Computed values

Task: estimate the r2SCAN+rVV10 result for a ferroelectric Pca2_1 Hf0.5Zr0.5O2(111) film sandwiched between Ru(0001) electrodes under short-circuit conditions (6 cation planes thick, ordered alloy, hcp Ru strained to fit the film, abrupt single-domain model, polarization relative to cubic fluorite, Pt replacing the metal in the top electrode's first plane, P pointing away from the top interface) (remark: the same calculation in HSE06 missed its lab check).
Answer: n-type Schottky barrier with polarisation pointing away from the interface 2.33 eV, n-type SBH (polarization into the interface) 2.07 eV, p-type SBH (polarization away from the interface) 2.25 eV and depth of the valence-band maximum below the electrode Fermi level (P toward the interface) 2.52 eV

Q: What does PBEsol with a finer k-mesh on r2SCAN+rVV10 geometries give for a shorted capacitor of polar (Pca21) Hf0.5Zr0.5O2 (001) between Ti-ended TiN(111) electrodes (8 cation planes thick, ordered alloy, rock-salt TiN strained to fit the film, abrupt single-domain model, polarization counted from cubic fluorite, with Ru in place of the metal of the electrode's first plane at its top interface, polarized away from the top interface) (remark: the same calculation in HSE06 missed its lab check; the film became distorted at an interface)?
A: The n-type Schottky barrier with polarisation pointing away from the interface is 1.15 eV, the n-type SBH (polarization into the interface) is 0.27 eV, the p-type SBH (polarization away from the interface) is 2.85 eV and the depth of the valence-band maximum below the electrode Fermi level (P toward the interface) is 3.72 eV.

Q: What does HSE06 band edges on the r2SCAN+rVV10 line-up give for a tetragonal BaTiO3(001) thin film (space group P4mm) with platinum (001) top and bottom electrodes shorted together (25 cation layers, BaO-terminated, fcc Pt electrodes clamped to the film's in-plane lattice, abrupt interfaces, single-domain state) (remark: this method missed its lab check)?
A: The n-type Schottky barrier with polarisation pointing away from the interface is 0.99 eV, the n-type SBH (polarization into the interface) is 1.46 eV, the p-type SBH (polarization away from the interface) is 2.35 eV and the depth of the valence-band maximum below the electrode Fermi level (P toward the interface) is 1.88 eV.

Q: What does spin-polarized r2SCAN+rVV10 on geometries relaxed without spin give for a short-circuited capacitor of tetragonal P4mm KNbO3(001) with VN(001) electrodes (17 cation planes thick, ending in KO, rock-salt VN strained to fit the film, started as one domain, polarity named as it started) (remark: the same calculation in HSE06 missed its lab check; the film split into two opposed domains, so its polarization and field are only means; carriers spilled into the film in r2SCAN+rVV10, so barriers and fields reflect a pinned band edge, not the interface; rough, as the potential in the film isn't linear)?
A: The n-type Schottky barrier with polarisation pointing away from the interface is -0.52 eV, the n-type SBH (polarization into the interface) is -0.53 eV, the p-type SBH (polarization away from the interface) is 2.45 eV and the depth of the valence-band maximum below the electrode Fermi level (P toward the interface) is 2.47 eV.

Q: What does PBEsol with a finer k-mesh on r2SCAN+rVV10 geometries give for a short-circuited metal-insulator-metal stack of Rh(110), monoclinic P21/c Hf0.5Zr0.5O2(001) and Rh(110) (8 cation planes thick, ordered alloy, clamped to the polar phase's lattice, twofold axis a along the polar phase's long axis, fcc Rh strained to fit the film, abrupt single-domain model) (remark: the same calculation in HSE06 missed its lab check)?
A: The conduction band offset from the electrode Fermi level, mean of both interfaces is 1.23 eV and the Φ_Bp (mean of top and bottom interfaces) is 2.55 eV.

Q: What does LDA on r2SCAN+rVV10 geometries give for the Pt(111)/w-AlN(0001)/Pt(111) capacitor in short circuit (8 cation planes thick, fcc Pt strained to fit the film, abrupt single-domain model, with 1 N added for each outermost cation at its top interface, polarized toward the top interface) (remark: the same calculation in HSE06 missed its lab check; an electrode reconstructed)?
A: The n-type Schottky barrier with polarisation pointing away from the interface is 3.04 eV, the n-type SBH (polarization into the interface) is 1.98 eV, the p-type SBH (polarization away from the interface) is 1.24 eV and the depth of the valence-band maximum below the electrode Fermi level (P toward the interface) is 2.31 eV.

Q: What does PBEsol with a finer k-mesh on r2SCAN+rVV10 geometries give for a shorted capacitor of polar (Pca21) ZrO2 (001) between Cu(111) electrodes (8 cation planes thick, fcc Cu strained to fit the film, abrupt single-domain model, polarization counted from cubic fluorite) (remark: the same calculation in HSE06 missed its lab check)?
A: The n-type SBH (polarization into the interface) is 2.20 eV and the depth of the valence-band maximum below the electrode Fermi level (P toward the interface) is 1.64 eV.

Task: estimate the HSE06 band edges on the r2SCAN+rVV10 line-up result for wurtzite Al0.75Y0.25N(0001) sandwiched between short-circuited Hf(0001) electrodes (8-cation-layer film, minority cations ordered in zigzag chains, hcp-Hf electrodes strained to the film lattice, monodomain) (remark: this method missed its lab check; the electrode is strained by up to 5.0%; an interface reacted).
Answer: n-type Schottky barrier with polarisation pointing away from the interface 0.51 eV, n-type SBH (polarization into the interface) 1.06 eV, p-type SBH (polarization away from the interface) 3.53 eV and depth of the valence-band maximum below the electrode Fermi level (P toward the interface) 2.99 eV